Simulation summary

1. TaNbAl6 (space group Cmmm): HSE06 (remark: doubtful: it includes the strain energy of another functional's geometry) ΔEf -0.46 eV per atom